individual tungsten atom adsorbed on Mo(110) with 1/4 ML of tungsten embedded in the first atomic layer by r2SCAN+rVV10 (remark: the added element's arrangement is assumed) => adatom–Mo bond length (shortest) at the most stable site 2.41 angstrom, adatom height at the lowest-energy site, relative to the outermost atom of the clean surface 1.81 angstrom, Bader partial charge at the energetically preferred site -0.21 e, adatom local spin magnetic moment, magnitude, by Hirshfeld analysis at the energetically most favourable site 0.00 Bohr magnetons